First-principles data

BiPZr₂ in No. 194 was studied in r²SCAN (remark: metallic, and in good metals electrons carry most of the heat), where its bulk/shear modulus ratio equals 1.68, its longitudinal wave velocity equals 5.04 km s⁻¹, its speed of sound (transverse waves) equals 2.90 km s⁻¹, its Debye-averaged speed of sound equals 3.22 km s⁻¹, its Debye temperature (ΘD) equals 342 K and its minimum lattice thermal conductivity κ_min equals 0.77 W/m-K.
Within r²SCAN, Sc3Rh2PdSn3 in P-62m (remark: metallic, and in good metals electrons carry most of the heat) is found to have a bulk/shear modulus ratio of 2.40, a longitudinal wave velocity of 4.93 km s⁻¹, a speed of sound (transverse waves) of 2.55 km s⁻¹, a Debye-averaged speed of sound of 2.85 km s⁻¹, a Debye temperature (ΘD) of 319 K and a minimum lattice thermal conductivity κ_min of 0.79 W/m-K.
Within r²SCAN, Ag₂F₃ in No. 15 is found to have a bulk/shear modulus ratio of 4.35, a longitudinal wave velocity of 3.35 km s⁻¹, a speed of sound (transverse waves) of 1.40 km s⁻¹, a Debye-averaged speed of sound of 1.59 km s⁻¹, a Debye temperature (ΘD) of 193 K and a minimum lattice thermal conductivity κ_min of 0.57 W/m-K.
Within r²SCAN, LaNi₄P₁₂ in No. 204 (remark: metallic, and in good metals electrons carry most of the heat) is found to have a bulk/shear modulus ratio of 1.62, a longitudinal wave velocity of 6.78 km s⁻¹, a speed of sound (transverse waves) of 3.95 km s⁻¹, a Debye-averaged speed of sound of 4.38 km s⁻¹, a Debye temperature (ΘD) of 534 K and a minimum lattice thermal conductivity κ_min of 1.4 W/m-K.
Within r²SCAN, Al₂As₂Cs₂O₉ in No. 2 is found to have a bulk/shear modulus ratio of 1.68, a longitudinal wave velocity of 3.75 km s⁻¹, a speed of sound (transverse waves) of 2.16 km s⁻¹, a Debye-averaged speed of sound of 2.40 km s⁻¹, a Debye temperature (ΘD) of 274 K and a minimum lattice thermal conductivity κ_min of 0.66 W/m-K.
Within r2SCAN+rVV10, Cr₃MnTe₈ in No. 166 (remark: metallic, and in good metals electrons carry most of the heat) is found to have a bulk/shear modulus ratio of 2.85, a longitudinal wave velocity of 2.79 km s⁻¹, a speed of sound (transverse waves) of 1.37 km s⁻¹, a Debye-averaged speed of sound of 1.53 km s⁻¹, a Debye temperature (ΘD) of 153 K and a minimum lattice thermal conductivity κ_min of 0.34 W/m-K.
Within r²SCAN, Hf₃N₂O₃ in No. 8 is found to have a bulk/shear modulus ratio of 2.38, a longitudinal wave velocity of 5.83 km s⁻¹, a speed of sound (transverse waves) of 3.03 km s⁻¹, a Debye-averaged speed of sound of 3.39 km s⁻¹, a Debye temperature (ΘD) of 419 K and a minimum lattice thermal conductivity κ_min of 1.1 W/m-K.
Within r²SCAN, ZnCrO₄ (zinc chromate) in No. 14 is found to have a bulk/shear modulus ratio of 1.98, a longitudinal wave velocity of 4.50 km s⁻¹, a speed of sound (transverse waves) of 2.47 km s⁻¹, a Debye-averaged speed of sound of 2.75 km s⁻¹, a Debye temperature (ΘD) of 351 K and a minimum lattice thermal conductivity κ_min of 0.96 W/m-K.
Pd2Pt4Cu in C2/m was studied in r²SCAN (remark: metallic, and in good metals electrons carry most of the heat), where its bulk/shear modulus ratio equals 3.59, its longitudinal wave velocity equals 4.30 km s⁻¹, its speed of sound (transverse waves) equals 1.94 km s⁻¹, its Debye-averaged speed of sound equals 2.18 km s⁻¹, its Debye temperature (ΘD) equals 265 K and its minimum lattice thermal conductivity κ_min equals 0.76 W/m-K.
C₃₄H₃₀N₂NiO₁₂ in No. 2 was studied in r2SCAN+rVV10, where its bulk/shear modulus ratio equals 2.05, its longitudinal wave velocity equals 5.03 km s⁻¹, its speed of sound (transverse waves) equals 2.73 km s⁻¹, its Debye-averaged speed of sound equals 3.05 km s⁻¹, its Debye temperature (ΘD) equals 428 K and its minimum lattice thermal conductivity κ_min equals 1.3 W/m-K.
Within r²SCAN, BaO₆RuSr₂ in No. 14 is found to have a bulk/shear modulus ratio of 2.73, a longitudinal wave velocity of 5.12 km s⁻¹, a speed of sound (transverse waves) of 2.54 km s⁻¹, a Debye-averaged speed of sound of 2.85 km s⁻¹, a Debye temperature (ΘD) of 340 K and a minimum lattice thermal conductivity κ_min of 0.91 W/m-K.
Within r²SCAN, AlB₆O₁₈Sr₆Y in No. 148 is found to have a bulk/shear modulus ratio of 1.85, a longitudinal wave velocity of 6.13 km s⁻¹, a speed of sound (transverse waves) of 3.44 km s⁻¹, a Debye-averaged speed of sound of 3.82 km s⁻¹, a Debye temperature (ΘD) of 496 K and a minimum lattice thermal conductivity κ_min of 1.4 W/m-K.
Within r2SCAN+rVV10, AlSe (aluminum monoselenide) in No. 187 is found to have a bulk/shear modulus ratio of 1.66, a longitudinal wave velocity of 3.97 km s⁻¹, a speed of sound (transverse waves) of 2.29 km s⁻¹, a Debye-averaged speed of sound of 2.55 km s⁻¹, a Debye temperature (ΘD) of 259 K and a minimum lattice thermal conductivity κ_min of 0.56 W/m-K.
Within r2SCAN+U, Co₃FeMgO₈ in No. 12 is found to have a bulk/shear modulus ratio of 1.68, a longitudinal wave velocity of 6.72 km s⁻¹, a speed of sound (transverse waves) of 3.87 km s⁻¹, a Debye-averaged speed of sound of 4.30 km s⁻¹, a Debye temperature (ΘD) of 584 K and a minimum lattice thermal conductivity κ_min of 1.7 W/m-K.
CoIr₂Rh in No. 12 was studied in r²SCAN (remark: metallic, and in good metals electrons carry most of the heat), where its bulk/shear modulus ratio equals 1.70, its longitudinal wave velocity equals 5.63 km s⁻¹, its speed of sound (transverse waves) equals 3.23 km s⁻¹, its Debye-averaged speed of sound equals 3.59 km s⁻¹, its Debye temperature (ΘD) equals 449 K and its minimum lattice thermal conductivity κ_min equals 1.2 W/m-K.
Within r²SCAN, La₄O₉Sr₃ in No. 9 is found to have a bulk/shear modulus ratio of 2.18, a longitudinal wave velocity of 5.11 km s⁻¹, a speed of sound (transverse waves) of 2.73 km s⁻¹, a Debye-averaged speed of sound of 3.05 km s⁻¹, a Debye temperature (ΘD) of 358 K and a minimum lattice thermal conductivity κ_min of 0.91 W/m-K.
Within r2SCAN+rVV10, Sb₈Te₉ in No. 166 is found to have a bulk/shear modulus ratio of 1.57, a longitudinal wave velocity of 3.09 km s⁻¹, a speed of sound (transverse waves) of 1.81 km s⁻¹, a Debye-averaged speed of sound of 2.01 km s⁻¹, a Debye temperature (ΘD) of 187 K and a minimum lattice thermal conductivity κ_min of 0.37 W/m-K.
Within r²SCAN, As₄HfNi₃PdZr₂ in No. 6 (remark: metallic, and in good metals electrons carry most of the heat) is found to have a bulk/shear modulus ratio of 2.16, a longitudinal wave velocity of 5.14 km s⁻¹, a speed of sound (transverse waves) of 2.75 km s⁻¹, a Debye-averaged speed of sound of 3.07 km s⁻¹, a Debye temperature (ΘD) of 359 K and a minimum lattice thermal conductivity κ_min of 0.91 W/m-K.
Within r2SCAN+rVV10, Se₃TeTi₂ in No. 6 (remark: metallic, and in good metals electrons carry most of the heat) is found to have a bulk/shear modulus ratio of 1.50, a longitudinal wave velocity of 3.40 km s⁻¹, a speed of sound (transverse waves) of 2.02 km s⁻¹, a Debye-averaged speed of sound of 2.24 km s⁻¹, a Debye temperature (ΘD) of 232 K and a minimum lattice thermal conductivity κ_min of 0.50 W/m-K.
Ag₂Pt₅Zn in No. 139 was studied in r²SCAN (remark: metallic, and in good metals electrons carry most of the heat), where its bulk/shear modulus ratio equals 3.48, its longitudinal wave velocity equals 4.00 km s⁻¹, its speed of sound (transverse waves) equals 1.82 km s⁻¹, its Debye-averaged speed of sound equals 2.06 km s⁻¹, its Debye temperature (ΘD) equals 246 K and its minimum lattice thermal conductivity κ_min equals 0.69 W/m-K.
Within r2SCAN+rVV10, SnSO4 in P-1 is found to have a bulk/shear modulus ratio of 1.98, a longitudinal wave velocity of 3.36 km s⁻¹, a speed of sound (transverse waves) of 1.84 km s⁻¹, a Debye-averaged speed of sound of 2.06 km s⁻¹, a Debye temperature (ΘD) of 254 K and a minimum lattice thermal conductivity κ_min of 0.67 W/m-K.
Within r²SCAN, Ca8PdSn2 in C2/m (remark: metallic, and in good metals electrons carry most of the heat) is found to have a bulk/shear modulus ratio of 1.66, a longitudinal wave velocity of 4.08 km s⁻¹, a speed of sound (transverse waves) of 2.36 km s⁻¹, a Debye-averaged speed of sound of 2.62 km s⁻¹, a Debye temperature (ΘD) of 247 K and a minimum lattice thermal conductivity κ_min of 0.49 W/m-K.
Within r²SCAN, In₃Pt₂Y in No. 191 (remark: metallic, and in good metals electrons carry most of the heat) is found to have a bulk/shear modulus ratio of 2.58, a longitudinal wave velocity of 3.99 km s⁻¹, a speed of sound (transverse waves) of 2.01 km s⁻¹, a Debye-averaged speed of sound of 2.26 km s⁻¹, a Debye temperature (ΘD) of 243 K and a minimum lattice thermal conductivity κ_min of 0.58 W/m-K.
Within r²SCAN, B₄CaMn in No. 65 (remark: metallic, and in good metals electrons carry most of the heat) is found to have a bulk/shear modulus ratio of 0.93, a longitudinal wave velocity of 10.2 km s⁻¹, a speed of sound (transverse waves) of 6.75 km s⁻¹, a Debye-averaged speed of sound of 7.39 km s⁻¹, a Debye temperature (ΘD) of 1032 K and a minimum lattice thermal conductivity κ_min of 2.9 W/m-K.